Calculated properties

Mn3O4 in I41/a, #88, neutral V_Mn (site 2 of 2), O-rich limit, 28-atom supercell by AM05 (remark: doubtful: it includes the strain energy of another functional's geometry) → E_form -2.12 eV
Ti2W2N3 in I4/mmm, #139, neutral V_Ti, 35-atom cell, chemical potentials of the pure elements by HSE06 hybrid DFT (remark: doubtful: it includes the strain energy of another functional's geometry) → E_form 2.94 eV
CaLaN4 in C2, #5, neutral La_Ca, 24-atom cell, chemical potentials of the pure elements by DFT (PBEsol) → E_form -1.17 eV
Sr2Zn3InAl4 in P-4m2, #115, neutral Sr_Al (site 1 of 3), 30-atom cell, chemical potentials of the pure elements by WC (remark: doubtful: it includes the strain energy of another functional's geometry) → E_form 1.58 eV
Sr2IrPt3Al4 in P-4m2, neutral Ir interstitial, 30-atom cell, from the pure elements by MS0 (remark: doubtful: it includes the strain energy of another functional's geometry) → E_form 2.21 eV
MgPb3SnS5 in Cm, #8, neutral Pb_i, 30-atom cell, chemical potentials of the pure elements by vdW-DF3-opt1 (remark: doubtful: it includes the strain energy of another functional's geometry) → E_form 2.13 eV
HfZrC in P3m1, #156, neutral V_Hf, 27-atom cell, chemical potentials of the pure elements by r2SCAN meta-GGA → E_form 4.80 eV
ordered Ga0.25Al0.75As in Cm, #8, neutral As_i, 32-atom cell, chemical potentials of the pure elements by PET-OMat-S (machine-learned potential) → E_form 3.21 eV
ordered Sc3SiTe1.5Se0.5 in P-1, #2, neutral Te_Sc (next to 1 Se, 2 Si and 3 Te), 36-atom cell, chemical potentials of the pure elements by PET-OMat-S (machine-learned potential) → E_form 2.67 eV
ordered Cd0.25Hg0.5Zn0.25Te in R3m, #160, neutral Hg_Zn, 32-atom cell, chemical potentials of the pure elements by r2SCAN meta-GGA → E_form 0.61 eV
Ni3Au4 in I4/mmm, neutral H interstitial, 35-atom cell, Ni-rich by DFT (PBEsol) → E_form -0.20 eV
Ti3Ir2Si3 in Cmcm, neutral Ti vacancy (10-fold site), 48-atom cell, from the pure elements by r2SCAN meta-GGA → E_form 3.20 eV